Computed values

We ran r2SCAN meta-GGA on a zinc blende Sn0.5Ge0.5(1 1 0) slab (11.0 Å film, hydrogen-capped) (remark: doubtful: it includes the strain energy of another functional's geometry) and found that its surface energy referenced to the bulk and molecular H2 is 0.426 J/m².
We ran DFT (PBEsol) on the (001) surface of diamond cubic Si (Fd-3m) (13.6 Å film, hydrogen-capped) and found that its surface energy referenced to the bulk and molecular H2 is 0.488 J/m².
We ran PET-OMAD-S (machine-learned potential) on a trigonal GeSi5(11-20) slab (P3m1) (5.9 Å film, hydrogen-capped) and found that its surface energy referenced to the bulk and molecular H2 is 0.162 J/m².
We ran DFT (PBEsol) on a R8 Ge(10-10) slab (R-3) (9.3 Å film, hydrogen-capped) and found that its surface energy referenced to the bulk and molecular H2 is 0.417 J/m².
We ran r2SCAN meta-GGA on an orthorhombic Ge5Si(0 1 0) slab (Imm2) (12.1 Å film, hydrogen-capped) and found that its surface energy referenced to the bulk and molecular H2 is 0.344 J/m².
We ran DFT (PBEsol) on the (1 1 1) face of cubic diamond (C) (4.1 Å film, hydrogen-capped) (remark: doubtful: it includes the strain energy of another functional's geometry) and found that its surface energy referenced to the bulk and molecular H2 is -0.935 J/m².
We ran DFT-LDA on a 2H-Si0.5Ge0.5(11-20) slab (9.9 Å film, hydrogen-capped) (remark: doubtful: it includes the strain energy of another functional's geometry) and found that its surface energy referenced to the bulk and molecular H2 is 0.120 J/m².
When a monoclinic SnSi2Ge3(0 1 0) slab (Cm) (8.1 Å film, hydrogen-capped) is calculated with DFT (PBEsol), the surface energy referenced to the bulk and molecular H2 is 0.287 J/m².